Calculated properties

a Pca2_1 Hf$_{0.5}$Zr$_{0.5}$O$_{2}$ (011) slab in vacuum (8 cation layers) (c is the polar axis, cation planes alternate between Hf and Zr, added ion pairs (H⁺ on the negative surface, OH⁻ on the positive), 3 per 1×2 cell of 75 Å²) was studied in r²SCAN on r²SCAN+rVV10 geometries (remark: not checked against measurements; includes the effect of the field from its faces' net charge; it may have no barrier to the lower form; only metastable), where its excess energy per surface area (mean of both faces, relative to the crystal and free H2O at 0 K) equals 1.030 J/m² and its energy relative to the bulk monoclinic (P21/c) phase and free H2O at 0 K equals 356.0 meV per cation.
a free-standing (101) film of 8 cation layers cut from polar orthorhombic (Pca21) HfO2 (polar axis c, with 1 × (O replaced by 2 F) on each face per 36 Å² cell) was studied in HSE06 on r²SCAN+rVV10 geometries (remark: not checked against measurements; includes the effect of the field from its faces' net charge; it may have no barrier to the lower form; only metastable), where its excess energy per surface area (mean of both faces, relative to the crystal and free HF and H2O at 0 K) equals 0.496 J/m², its energy relative to the bulk monoclinic (P21/c) phase and free HF and H2O at 0 K equals 213.2 meV per cation and its energy change from the bare film (per O replaced by 2 F, taking up HF and giving off H2O, negative if favorable) equals -3.243 eV.
Within r²SCAN+rVV10, a free-standing (011) film of 12 cation layers cut from non-polar orthorhombic (Pbcn) ZrO2 (indexed on a 5.0 × 5.6 × 5.2 Å cell, bare) (remark: not checked against measurements; the Pbcn crystal isn't quite a minimum; the film left that phase as it relaxed, and what it became depends on the search) is found to have an excess energy per surface area (mean of both faces, relative to the crystal) of 1.662 J/m², an energy relative to the bulk monoclinic (P21/c) phase of 474.7 meV per cation and a magnitude of the difference between its faces' vacuum levels of 0.01 eV.